Zn₂Rh₃Sb (space group P-3m1, No. 164) by r2SCAN => lattice parameter a 4.343 Å, cell length c 5.328 Å, crystallographic density Dx 10.71 g cm⁻³, mean nearest-neighbor separation 2.590 Å
Sc2GeSe (space group R-3m) by PBEsol => lattice parameter a 3.816 Å, cell length c 19.08 Å, crystallographic density Dx 4.999 g cm⁻³, mean nearest-neighbor separation 2.700 Å
MgNi2Al (space group P4/mmm), +0.75% uniaxial strain along [110] by r2SCAN => lattice parameter a 2.896 Å, cell length c 6.088 Å, crystallographic density Dx 5.486 g cm⁻³, mean nearest-neighbor separation 2.502 Å, minimum first-shell coordination distance d_min of Mg 2.647 Å, maximum distance from Mg to its first-shell neighbors 3.044 Å
IrNaRb₂Cl₆ (space group Fm-3m, No. 225) by r2SCAN => lattice parameter a 10.14 Å, crystallographic density Dx 3.812 g cm⁻³, mean nearest-neighbor separation 2.640 Å, average distance between Rb and its 12 nearest neighbours 3.591 Å
Cu₂NiSr (space group R-3m, No. 166) by r2SCAN => lattice parameter a 4.121 Å, cell length c 15.53 Å, crystallographic density Dx 5.964 g cm⁻³, mean nearest-neighbor separation 2.534 Å
BeO (space group P42/mnm) by r2SCAN => lattice parameter a 4.604 Å, cell length c 2.683 Å, crystallographic density Dx 2.921 g cm⁻³, mean nearest-neighbor separation 1.614 Å [experiment: a = 4.75, c = 2.74 Å (β, high-temperature phase, prepared at 2100 C, X-ray diffraction), density = 2.69 g/cm³ (rutile, high-temperature form, above about 2050 C)]
Sc2InAl2N5 (space group R-3m) by r2SCAN => lattice parameter a 3.085 Å, cell length c 37.90 Å, crystallographic density Dx 5.243 g cm⁻³, mean nearest-neighbor separation 2.154 Å, minimum first-shell coordination distance d_min of In 2.292 Å, maximum distance from In to its first-shell neighbors 2.292 Å
InGa4As2Sb3 (space group R3m), -0.75% uniaxial strain along [0001] by r2SCAN => lattice parameter a 4.278 Å, cell length c 51.90 Å, crystallographic density Dx 5.503 g cm⁻³, mean nearest-neighbor separation 2.557 Å, minimum first-shell coordination distance d_min of In 2.627 Å, maximum distance from In to its first-shell neighbors 2.822 Å
A-type Y₂O₃, +2.25% axial strain in the [1-100] direction by r2SCAN => lattice parameter a 3.704 Å, cell length c 5.836 Å, crystallographic density Dx 5.516 g cm⁻³, mean nearest-neighbor separation 2.266 Å, minimum first-shell coordination distance d_min of Y 2.203 Å, maximum distance from Y to its first-shell neighbors 2.672 Å [experiment: unstrained Y2O3 (cubic, Ia-3): density = 5.03 g/cm³ (theoretical density)]
GeS₂ (space group P3₁21, No. 152), ε_biax = +1.5% in the (0001) plane by HSE06 => lattice parameter a 6.002 Å, cell length c 6.979 Å, crystallographic density Dx 3.128 g cm⁻³, mean nearest-neighbor separation 2.229 Å, minimum first-shell coordination distance d_min of Ge 2.229 Å, maximum distance from Ge to its first-shell neighbors 2.244 Å [experiment: unstrained GeS2 (phase not stated): density = 2.94 g/cm³ (287 K)]
VNO₂F₆ (space group Cmmm, No. 65), at 1 GPa by r²SCAN+D3(BJ) => lattice parameter a 6.667 Å, cell length c 5.373 Å, crystallographic density Dx 2.984 g cm⁻³, mean nearest-neighbor separation 1.578 Å
TiBaN₂ (space group I-42d, No. 122), at 5 GPa by r2SCAN => lattice parameter a 5.744 Å, cell length c 7.883 Å, crystallographic density Dx 5.444 g cm⁻³, mean nearest-neighbor separation 2.111 Å, minimum first-shell coordination distance d_min of Ti 1.905 Å, maximum distance from Ti to its first-shell neighbors 1.905 Å
SnPbSSe (space group P2/m, No. 10), -1.5% axial strain in the [100] direction by r2SCAN => lattice parameter a 7.238 Å, lattice parameter b 4.254 Å, cell length c 7.405 Å, crystallographic density Dx 6.752 g cm⁻³, mean nearest-neighbor separation 2.972 Å, minimum first-shell coordination distance d_min of Sn 2.952 Å
BaSi2 (space group P4332) by HSE06 => lattice parameter a 6.717 Å, crystallographic density Dx 4.242 g cm⁻³, mean nearest-neighbor separation 2.756 Å, minimum first-shell coordination distance d_min of Si 2.445 Å, maximum distance from Si to its first-shell neighbors 2.445 Å [experiment: a = 6.715 Å (cubic SrSi2 type, metastable phase); BaSi2 (orthorhombic BaSi2 type, Pnma): density = 3.54 g/cm³]
ZrCaN₂ (space group R-3m, No. 166), at 12 GPa by r2SCAN => lattice parameter a 3.251 Å, cell length c 16.45 Å, crystallographic density Dx 5.270 g cm⁻³, mean nearest-neighbor separation 2.277 Å, minimum first-shell coordination distance d_min of N 2.224 Å, maximum distance from N to its first-shell neighbors 2.434 Å
PdTa₂ (space group P4/nmm, No. 129) by r2SCAN => lattice parameter a 3.287 Å, cell length c 9.391 Å, crystallographic density Dx 15.33 g cm⁻³, mean nearest-neighbor separation 2.750 Å
N₂SeS₂O₂ (space group C2/c, No. 15) by r²SCAN+D3(BJ) => lattice parameter a 16.19 Å, lattice parameter b 4.450 Å, cell length c 6.946 Å, crystallographic density Dx 2.722 g cm⁻³, mean nearest-neighbor separation 1.536 Å, conventional unit cell angle β 97.93 deg
MgLi₂GeS₄ (space group I-4, No. 82) by r2SCAN => lattice parameter a 5.627 Å, cell length c 10.57 Å, crystallographic density Dx 2.373 g cm⁻³, mean nearest-neighbor separation 2.308 Å, average distance between S and its 4 nearest neighbours 2.392 Å
SrMg2Bi2 (space group I4/mmm), -2% biaxial strain in the (001) plane by HSE06 => lattice parameter a 4.471 Å, cell length c 15.04 Å, crystallographic density Dx 6.125 g cm⁻³, mean nearest-neighbor separation 3.081 Å, minimum first-shell coordination distance d_min of Sr 3.666 Å, maximum distance from Sr to its first-shell neighbors 3.666 Å
Bi₂S₂BrCl (space group Pmm2, No. 25) by HSE06+D3 => lattice parameter a 4.099 Å, lattice parameter b 5.519 Å, cell length c 7.977 Å, crystallographic density Dx 5.496 g cm⁻³, mean nearest-neighbor separation 2.794 Å, average distance between Cl and its 2 nearest neighbours 2.760 Å
HgCd₃Sb₄As₄ (space group R3m, No. 160) by r2SCAN => lattice parameter a 7.820 Å, cell length c 17.41 Å, crystallographic density Dx 7.156 g cm⁻³, mean nearest-neighbor separation 2.825 Å, average distance between As and its 6 nearest neighbours 2.860 Å
MoVSi₃Ge (space group Cm, No. 8) by r2SCAN => lattice parameter a 8.494 Å, lattice parameter b 3.200 Å, cell length c 6.391 Å, crystallographic density Dx 6.261 g cm⁻³, mean nearest-neighbor separation 2.580 Å, conventional unit cell angle β 112.0 deg
ZnRhSr (space group Imma, No. 74) by r2SCAN => lattice parameter a 5.490 Å, lattice parameter b 5.812 Å, cell length c 7.383 Å, crystallographic density Dx 7.216 g cm⁻³, mean nearest-neighbor separation 2.833 Å
Al₅NiCo (space group Cm, No. 8) by r2SCAN => lattice parameter a 8.710 Å, lattice parameter b 2.760 Å, cell length c 7.901 Å, crystallographic density Dx 4.421 g cm⁻³, mean nearest-neighbor separation 2.502 Å, conventional unit cell angle β 92.67 deg